crystal, symmetry, method, result
CaCuZn, Pnma, r2SCAN, stiffness matrix element C11 82.4 GPa; stiffness matrix element C12 41.3 GPa; stiffness matrix element C13 35.9 GPa; stiffness matrix element C22 85.1 GPa; stiffness matrix element C23 59.8 GPa; stiffness matrix element C33 75.0 GPa
GdRh3C, Pm-3m, r2SCAN, stiffness matrix element C11 312 GPa; stiffness matrix element C12 159 GPa; stiffness matrix element C44 74.4 GPa